Calculated properties

Formula	Symmetry	System	Functional	Remark	Result	experimental value
magnesium aluminium oxide spinel	-	Pd incorporated on the Mg sublattice (PdMg)	HSE06	less sure for a partly filled d or f shell; a charge may not be stable; the carriers may be the host's own; the host's gap may be too narrow	trap level E_t − E_v (+2/+1) 0.26 eV; trap depth E_c − E_t (+2/+1) 6.92 eV	-
aluminium antimonide (AlSb)	F-43m	Se incorporated on the Sb sublattice (SeSb)	G0W0 from r2SCAN + r2SCAN+rVV10 relaxation energies	spin-orbit coupling matters here, and is left out; not converged with the cell's size; not checked against measurements	trap level E_t − E_v (+1/0) 1.70 eV	AlSb (F-43m): defect level below the conduction band = 0.147 eV (for Se, donor)
an extra Co atom in amorphous SiO2 of ordinary density, built by bond switching	-	mean over cells' lowest sites	HSE06 on r2SCAN geometries	not checked against measurements; the glass is a bond-switching model	trap level E_t − E_v (+2/+1) 2.90 eV; trap level E_t − E_v (+1/0) 5.28 eV; trap level E_t − E_v (0/−1) 5.51 eV	-
zinc blende gallium monoarsenide	-	Ga-on-As antisite defect next to a vacancy on the As sublattice (GaAs–VAs), lowest formation energy configuration for each q	r2SCAN	-	trap level E_t − E_v (0/−1) 0.32 eV; pressure coefficient of the (0/-1) charge transition level with respect to the valence band edge 13 meV/GPa; rate of change with pressure of E_C − E_T for the (0/-1) level 98 meV/GPa	-
polar orthorhombic hafnium dioxide	Pca21	Al incorporated on the Hf sublattice (AlHf), spin magnetic moments of 1 and 0 μB in charge states 0 and -1, respectively	r2SCAN	the same atoms are lower as another defect; this method missed its lab check	trap level E_t − E_v (0/−1) 0.36 eV; trap depth E_c − E_t (0/−1) 4.58 eV	-
zirconium(IV) silicate (ZrSiO4)	I41/amd	Ta incorporated on the Si sublattice (TaSi)	DD-RSH-CAM	spin-orbit coupling matters here, and is left out; less sure for a partly filled d or f shell; a charge may not be stable; an unsure finite-size correction; the carriers may be the host's own; this method missed its lab check	trap level E_t − E_v (−4/−5) 7.80 eV; trap depth E_c − E_t (−4/−5) 0.19 eV	-
cubic diamond (carbon)	-	substitutional Cl (ClC), spin magnetic moments of 1 and 2 μB in charge states +2 and +1, respectively	HSE06	the spin is unsure	trap level E_t − E_v (+2/+1) 1.21 eV; trap depth E_c − E_t (+2/+1) 4.08 eV	-
α-beryllium monoxide	-	Bi incorporated on the Be sublattice (BiBe)	G0W0 from r2SCAN + r2SCAN relaxation energies	spin-orbit coupling matters here, and is left out; an unsure finite-size correction; the host's gap may be too narrow; not converged with the cell's size; not checked against measurements	trap level E_t − E_v (+3/+2) 1.65 eV; trap level E_t − E_v (+2/+1) 2.63 eV; trap level E_t − E_v (−2/−3) 8.81 eV	-
cubic lanthanum(III) oxide	Ia-3	F incorporated on the O sublattice (FO)	HSE06	r2SCAN misplaces the host's 4f levels; a less sure level; may be too shallow; the host's gap may be too narrow; this method missed its lab check	trap level E_t − E_v (+1/0) 4.42 eV; trap depth E_c − E_t (+1/0) 0.53 eV	-
h-BN (monolayer, free-standing), defect: Mo_N	-	-	rev-vdW-DF2	such values missed their lab check	trap level E_t − E_v (+1/0) 0.20 eV; (+1/0) transition level referenced to vacuum -5.78 eV; trap level E_t − E_v (0/−1) 3.34 eV; (0/-1) transition level referenced to vacuum -2.63 eV	-
Al7 B1 N8	Cm	As at an interstitial site (As_i), ordered alloy	HSE06	a lower state may be missing; the host's gap may be too narrow; this method missed its lab check	trap level E_t − E_v (+3/+1) 2.01 eV; trap depth E_c − E_t (+3/+1) 3.03 eV; trap level E_t − E_v (+1/−1) 3.29 eV; trap depth E_c − E_t (+1/−1) 1.76 eV; trap level E_t − E_v (−1/−3) 4.09 eV; trap depth E_c − E_t (−1/−3) 0.96 eV	-
antimonselite (antimony(III) selenide)	-	Cu at an interstitial site (Cu_i)	HSE06	a lower state may be missing; less sure for a partly filled d or f shell; this method missed its lab check	trap level E_t − E_v (+1/−1) 1.20 eV; trap depth E_c − E_t (+1/−1) 0.24 eV	-
Ge4 S1 Se3	P-1	Ir incorporated on the Ge sublattice (IrGe), at the 2i position of the ordered alloy, a site surrounded by 1 S and 2 Se atoms at 2.53 Å on average	DD-RSH-CAM	spin-orbit coupling matters here, and is left out; less sure for a partly filled d or f shell; a charge may not be stable	trap level E_t − E_v (−2/−3) 1.20 eV; trap depth E_c − E_t (−2/−3) 0.21 eV	-
hafnium zirconate (HfZrO4)	Pc	C incorporated on the O sublattice next to C incorporated on the O sublattice (CO–CO), ordered alloy, ground-state structure in each charge state	r2SCAN	its two charges lie on unlike sites or axes; not checked against measurements	trap level E_t − E_v (+2/0) 2.63 eV; pressure coefficient of the (+2/0) charge transition level with respect to the valence band edge -1 meV/GPa; rate of change with pressure of E_C − E_T for the (+2/0) level 14 meV/GPa	-
MgZnO2	Pmc21	Pb on Zn's site, an ordered alloy	G0W0 from r2SCAN + r2SCAN relaxation energies	spin-orbit coupling matters here, and is left out; the host's gap may be too narrow; not converged with the cell's size; not checked against measurements	trap level E_t − E_v (+1/0) 2.45 eV	-
free-standing 1T-ZrS2 monolayer with Co at the Zr site	-	-	rev-vdW-DF2	such values missed their lab check	trap level E_t − E_v (0/−1) 0.25 eV; trap depth E_c − E_t (0/−1) 0.89 eV; (0/-1) transition level referenced to vacuum -6.35 eV; trap level E_t − E_v (−1/−2) 1.96 eV; trap depth E_c − E_t (−1/−2) -0.82 eV; (-1/-2) transition level referenced to vacuum -4.64 eV	-
silicon carbodiimide nitride (Si2CN4)	Aea2	Gd incorporated on the C sublattice (GdC)	G0W0 from r2SCAN + r2SCAN relaxation energies	an unsure finite-size correction; the host's gap may be too narrow; a doubtful quasiparticle; not converged with the cell's size; not checked against measurements; 4f levels left out	trap level E_t − E_v (+3/+2) 1.71 eV	-
HfSiO4	I41/amd	C on O's site	HSE06	the host's gap may be too narrow	trap level E_t − E_v (+1/0) 2.90 eV; trap depth E_c − E_t (+1/0) 4.35 eV	-
sphalerite zinc telluride	-	Co incorporated on the Zn sublattice (CoZn), spin magnetic moments of 3 and 2 μB in charge states 0 and -1, respectively	DD-r2SCAN	-	trap level E_t − E_v (0/−1) 1.63 eV; trap depth E_c − E_t (0/−1) 0.86 eV	-
Zn on In's site beside a vacancy of Se in free-standing monolayer InSe	-	-	rev-vdW-DF2	such values missed their lab check	trap level E_t − E_v (+1/0) 0.47 eV; trap depth E_c − E_t (+1/0) 0.99 eV; (+1/0) transition level referenced to vacuum -5.69 eV; trap level E_t − E_v (0/−1) 0.90 eV; trap depth E_c − E_t (0/−1) 0.57 eV; (0/-1) transition level referenced to vacuum -5.26 eV	-
S3 Se1 Zn4	P-43m	Bi incorporated on the Se sublattice (BiSe), ordered alloy	r2SCAN with HSE06 band edges	spin-orbit coupling matters here, and is left out; the host's gap may be too narrow; this method missed its lab check	trap level E_t − E_v (+2/+1) 0.42 eV; trap depth E_c − E_t (+2/+1) 2.61 eV; trap level E_t − E_v (+1/0) 1.05 eV; trap depth E_c − E_t (+1/0) 1.98 eV; trap level E_t − E_v (0/−1) 1.58 eV; trap depth E_c − E_t (0/−1) 1.45 eV	-
Co_Mo-V_Se defect pair in a free-standing 2H-MoSe2 monolayer	-	-	r2SCAN+rVV10	such values missed their lab check	trap level E_t − E_v (+1/0) 0.22 eV; trap depth E_c − E_t (+1/0) 1.35 eV; (+1/0) transition level referenced to vacuum -5.36 eV; trap level E_t − E_v (0/−1) 1.06 eV; trap depth E_c − E_t (0/−1) 0.51 eV; (0/-1) transition level referenced to vacuum -4.52 eV	-
an extra Ni atom in amorphous AlN	-	mean over cells' lowest sites	r2SCAN+rVV10 on r2SCAN geometries	not checked against measurements; a learned potential made the glass; charge or spin leaves the guest in some cells; inside a band	trap level E_t − E_v (+3/+2) -0.52 eV	-
bixbyite scandium(III) oxide	-	Si incorporated on the O sublattice (SiO)	G0W0 from r2SCAN + r2SCAN relaxation energies	an unsure finite-size correction; the host's gap may be too narrow; not converged with the cell's size; not checked against measurements	trap level E_t − E_v (+6/+4) 2.71 eV	-
alpha-quartz germanium oxide	P3121	N incorporated on the O sublattice next to H at an interstitial site (N_O–H_i), lowest formation energy configuration for each q	DD-r2SCAN	not checked against measurements	trap level E_t − E_v (+1/0) 2.68 eV; pressure coefficient of the (+1/0) charge transition level with respect to the valence band edge 16 meV/GPa; rate of change with pressure of E_C − E_T for the (+1/0) level 32 meV/GPa	-
single W impurity atom in glassy SiOₓ with x = 1.5	-	mean over the most stable site of each cell	r2SCAN	not checked against measurements; the glass is a bond-switching model; charge or spin leaves the guest in some cells; inside a band	trap level E_t − E_v (+3/+2) -1.13 eV	-
Al7 Ga1 N8	Cm	Er incorporated on the Al sublattice (ErAl), ordered-alloy cell, site 2a, N coordination number 4, mean interatomic distance to these N atoms 1.90 Å	r2SCAN with HSE06 band edges + a polaron self-interaction correction	the host's gap may be too narrow; 4f levels left out	trap level E_t − E_v (+1/0) 0.42 eV; trap depth E_c − E_t (+1/0) 4.81 eV	-
β-Ga2O3	C2/m	N on O's site next to Zr on Ga's site, in its lowest form at each charge	r2SCAN	the pair may not be bound; its two charges lie on unlike sites or axes; not checked against measurements	trap level E_t − E_v (+1/0) 0.96 eV; pressure coefficient of the (+1/0) charge transition level with respect to the valence band edge 5 meV/GPa; rate of change with pressure of E_C − E_T for the (+1/0) level 40 meV/GPa	-
wurtzite aluminium nitride	-	Sc incorporated on the Al sublattice next to Ti incorporated on the Al sublattice (ScAl–TiAl), lowest formation energy configuration for each q	r2SCAN	its two charges lie on unlike sites or axes; not checked against measurements	trap level E_t − E_v (0/−1) 4.14 eV; pressure coefficient of the (0/-1) charge transition level with respect to the valence band edge 11 meV/GPa; rate of change with pressure of E_C − E_T for the (0/-1) level 31 meV/GPa	-
Ni/β-antimonene (adatom on a free-standing monolayer)	-	-	r2SCAN+rVV10 + SOC	such values missed their lab check	trap level E_t − E_v (0/−1) 1.43 eV; trap depth E_c − E_t (0/−1) -0.20 eV; (0/-1) transition level referenced to vacuum -3.37 eV	-
4H-carborundum	P63mc	Mg incorporated on the Si sublattice next to a C interstitial (Mg_Si–C_i), at the k site of Si, total magnetic moment 1 μ_B for q = -1 and 0 μ_B for q = -2	HSE06	-	trap level E_t − E_v (−1/−2) 2.51 eV; trap depth E_c − E_t (−1/−2) 0.63 eV	-
indium gallium zinc oxide (InGaZnO4)	P2/m	Ga-on-Zn antisite defect next to a vacancy on the Zn sublattice (GaZn–VZn), cation-ordered structure, total magnetic moment 1 μB for q = 0 and 0 μB for q = -1	HSE06	one charge is never the lowest (negative U)	trap level E_t − E_v (0/−1) 0.84 eV; trap depth E_c − E_t (0/−1) 2.18 eV	-